| Crystal | Symmetry | System | Functional | Remark | Result |
|---|---|---|---|---|---|
| α-Al2O3 | R-3c | Ga on Al's site, charge -1, spin 1/2, about C3 symmetry, nucleus: Al with 6 O at 1.81 to 1.99 Å, 3.67 Å from the atom with the most spin, mean of 3 alike | DFT-HSE06 | this charge is never the stable one | quadrupole coupling constant C$_{Q}$(²⁷Al) -3.96 MHz; quadrupolar asymmetry parameter η$_{Q}$ 0.69; spin-up minus spin-down electron count in the atom's Voronoi cell 0.002 electrons; s contribution to the site's PAW-sphere spin magnetisation 0.001 electrons; site-projected net spin of p character (PAW sphere) 0.001 electrons |
| monoclinic HfO$_{2}$ | P2$_{1}$/c | Al–N defect pair ($\mathrm{Al_{Hf}}$–$\mathrm{N_{O}}$), charge +1, spin 1/2, on the O site with 3 Hf at a mean 2.08 Å, about C1 symmetry, nucleus: Al with 4 O at 1.86 to 1.89 Å and 1 N at 1.88 Å, part of the defect, 1.88 Å from the atom with the most spin | DFT-HSE06 | this charge is never the stable one | quadrupole coupling constant C$_{Q}$(²⁷Al) -10.8 MHz; quadrupolar asymmetry parameter η$_{Q}$ 0.59; spin-up minus spin-down electron count in the atom's Voronoi cell -0.002 electrons; s contribution to the site's PAW-sphere spin magnetisation -0.003 electrons; site-projected net spin of p character (PAW sphere) -0.004 electrons; d contribution to the site's PAW-sphere spin magnetisation 0.001 electrons |
| AlN | - | Cl atom occupying a N lattice site, charge +1, spin 1/2, about Cs symmetry, nucleus: Al with 4 N at 1.90 to 1.93 Å and 1 Al at 2.59 Å, 2.59 Å from the atom with the most spin, mean of 2 alike | DFT-HSE06 | - | quadrupole coupling constant C$_{Q}$(²⁷Al) 2.68 MHz; quadrupolar asymmetry parameter η$_{Q}$ 0.60; spin-up minus spin-down electron count in the atom's Voronoi cell 0.109 electrons; s contribution to the site's PAW-sphere spin magnetisation 0.001 electrons; site-projected net spin of p character (PAW sphere) 0.017 electrons; d contribution to the site's PAW-sphere spin magnetisation 0.015 electrons |
| sinoite (Si$_{2}$N$_{2}$O) | - | Al atom occupying a Si lattice site, charge 0, spin 1/2, about C1 symmetry, nucleus: Al with 1 O at 1.69 Å and 3 N at 1.80 to 1.93 Å, part of the defect, 1.93 Å from the atom with the most spin | DD-PBE0 on HSE06 geometries | - | quadrupole coupling constant C$_{Q}$(²⁷Al) 13.6 MHz; spin-up minus spin-down electron count in the atom's Voronoi cell -0.004 electrons |